DFT results

LDA run on (110) Mg₅AgIn₄ surface in No. 123, film 4.6 angstroms in thickness finished: work function = 3.71 eV
BEEF-vdW run on scandium monotelluride (ScTe) in No. 129, (110) face, film 8.4 angstroms in thickness finished: work function = 3.54 eV
rVV10 run on CaRh2Si2 in I4/mmm, (100) surface, 4.0 Å film finished: work function = 4.32 eV
SOGGA run on gallium (Ga) in No. 63, (110) face, film 13.1 angstroms in thickness (remark: doubtful) finished: work function = 4.10 eV [measured: Ga (orthorhombic, Cmce): work function 4.2 eV]
LDA run on (11-20) Hf₄C₃ surface in No. 166, film 4.9 angstroms in thickness finished: work function = 3.27 eV
vdW-DF-C09 run on TaNiTe₂ in No. 53, sheet, 2-layer slab finished: work function = 4.24 eV
r²SCAN+rVV10 run on (11-20) KCrSeTe surface in No. 160, film 3.9 angstroms in thickness finished: work function = 3.87 eV
HSE06 run on (10-11) Co₅Ge₃ surface in No. 193, film 9.3 angstroms in thickness (remark: doubtful) finished: work function = 4.42 eV
HSE06 run on (110) B27 titanium monosilicide surface, film 9.5 angstroms in thickness finished: work function = 4.00 eV
r²SCAN run on (111) Cs₂BiF₆ surface in No. 225, film 5.4 angstroms in thickness finished: work function = 5.49 eV
LDA run on (101) Ca₄La₂As₃O₂ surface in No. 139, film 13.3 angstroms in thickness finished: work function = 2.30 eV
PBEsol run on (10-10) Ru₃Co surface in No. 194, film 4.6 angstroms in thickness finished: work function = 5.00 eV
r²SCAN run on (110) ordered Zr₀.₈Ti₀.₂C surface in No. 139, film 6.9 angstroms in thickness finished: work function = 3.80 eV
PBEsol run on (110) Ta₃MoSi₂ surface in No. 42, film 4.3 angstroms in thickness (remark: doubtful) finished: work function = 4.07 eV
HSE06 run on Zr₃RhN, (110) film, slab thickness of about 9 Å, indexed in the ordered cell, Zr atoms nearest the surface replaced with Sn (remark: doubtful: this k-mesh is coarse for a metal) finished: work function = 4.25 eV
optPBE-vdW run on (11-20) TbGa₂ surface in No. 191, film 4.2 angstroms in thickness finished: work function = 4.14 eV
mTASK run on (100) BaAg₃Sn surface in No. 107, film 9.9 angstroms in thickness finished: work function = 2.86 eV
HSE06 run on (010) Ba₂Ir₂BGe₂ surface in No. 12, film 6.4 angstroms in thickness finished: work function = 3.09 eV
vdW-DF-cx run on La2AuGe, (110) film, about 10 Å thick (on the ordered crystal's own axes) finished: work function = 2.33 eV
PBEsol run on (010) MnSnSb₂O₈ surface in No. 65, film 3.4 angstroms in thickness (remark: not the ground state) finished: work function = 5.84 eV
LDA run on ScRhPtZn in F-43m, (110) surface, 6.6 Å film finished: work function = 4.25 eV
sX-LDA run on (101) Pd₂Ge surface in No. 139, film 13.3 angstroms in thickness finished: work function = 4.77 eV
LDA run on CsAsH in C2/m, (010) surface, 8.5 Å film finished: work function = 2.87 eV
HSE06 run on HfGe₂BiO₈, (100) film, about 10 Å thick, with sulfur in place of the outermost oxygen finished: work function = 6.53 eV
PBEsol run on (11-20) ScPdGa surface in No. 187, film 10.9 angstroms in thickness finished: work function = 4.38 eV
LDA run on ScSnTe in P4/nmm, (101) surface, 11.1 Å film finished: work function = 4.89 eV
r²SCAN run on FeCoPtNi in R3m, (11-20) surface, 3.9 Å film finished: work function = 4.68 eV
HSE03 run on Co2Pt2NiAl in P4mm, (110) surface, 7.6 Å film finished: work function = 4.74 eV
PBEsol run on V2Fe in P-3m1, (11-20) surface, 8.1 Å film finished: work function = 4.75 eV
HSE06 run on (100) Ba₈La surface in No. 139, film 6.3 angstroms in thickness finished: work function = 2.40 eV
PBEsol run on SrFeCoSi₂, (100) film, about 12 Å thick, with calcium in place of the outermost strontium finished: work function = 4.26 eV
rMS-RPBEl run on CaAu3Sn3 in P21/m, (110) surface, 8.0 Å film finished: work function = 3.80 eV